Computed values

When substitutional Co_Ti at the coincidence-site interface of C54-structure TiSi2(001) with 3C-SiC(111) terminated by Si (substituting for Ti 3.4 Å from the interface plane, one solute atom per 0.59 nm², matched at 3:7 surface cells, rotated by 10.7°, SiC strained by 1.6% and 1%, with a the shortest axis and c the longest) is calculated with r2SCAN meta-GGA (remark: not checked against measurements; an idealized interface, with no sites tried inside the SiC), the segregation energy from substitutional solution in the TiSi2 bulk (negative when the solute is bound) is -0.96 eV.
When S_Ti at the coincidence-site interface between C54 TiSi2(001) and wz-AlN(000-1) terminated by N (substituting on the most open Ti site, one solute atom per 0.79 nm², matched at 4:9 surface cells, rotated by 0.1°, AlN strained by 2.5% and 1.9%, with a the shortest axis and c the longest) is calculated with r2SCAN meta-GGA (remark: not checked against measurements; an idealized interface, with no sites tried inside the AlN; the solute relaxes over 1 Å off that site), the segregation energy from substitutional solution in the TiSi2 bulk (negative when the solute is bound) is -2.14 eV.
We ran r2SCAN meta-GGA on substitutional Co on Ti sites at the (131) twin boundary of C54-TiSi2 (substituting for Ti 1.0 Å from the boundary plane, one solute atom per 0.73 nm², with a the shortest axis and c the longest) (remark: not checked against measurements) and found that its segregation energy from substitutional solution in the TiSi2 bulk (negative when the solute is bound) is -0.76 eV.